* CaCo2NSi2(100) surface (I4/mmm, no. 139), 3.7 Å film: DFT-PBEsol density of electronic states g(E) within roughly 0.2 eV on either side of the Fermi level 0.802 states/eV per atom, maximum spin magnetic moment on a single atom 0.675 μB
* BCrW(100) surface (Immm, no. 71), 9.1 Å film: BLYP density of electronic states g(E) within roughly 0.2 eV on either side of the Fermi level 0.675 states/eV per atom
* Ni2AgSi, (110) film, about 8 Å thick (on the ordered crystal's own axes), with Zn for the outermost Ag: DFT-PBEsol density of electronic states g(E) within roughly 0.2 eV on either side of the Fermi level 0.478 states/eV per atom
* CuMg2Sc3(110) surface (P4/mmm, no. 123), 6.9 Å film: hybrid DFT (HSE06) (remark: doubtful) density of electronic states g(E) within roughly 0.2 eV on either side of the Fermi level 0.658 states/eV per atom
* ordered Sn0.5Ge3.5C(100) surface (I-4m2, no. 119), 5.6 Å film: hybrid DFT (HSE06) (remark: doubtful: the cells may differ in a second way, such as a distortion that only some of them made, so their differences needn't come from the stated change) density of electronic states g(E) within roughly 0.2 eV on either side of the Fermi level 0.280 states/eV per atom
* Ni3Pt2(110) surface (I4/mmm, no. 139), 7.6 Å film: DFT (r2SCAN) density of electronic states g(E) within roughly 0.2 eV on either side of the Fermi level 1.067 states/eV per atom, spin polarisation near the Fermi level -54.78 %, maximum spin magnetic moment on a single atom 1.033 μB
* CaMg3Zn(010) surface (P21/m, no. 11), 8.5 Å film: BEEF-vdW (remark: doubtful) density of electronic states g(E) within roughly 0.2 eV on either side of the Fermi level 0.509 states/eV per atom
* TiTa2NbC4 (P4mm), (110) surface, 4.4 Å film: DFT (r2SCAN) density of electronic states g(E) within roughly 0.2 eV on either side of the Fermi level 0.323 states/eV per atom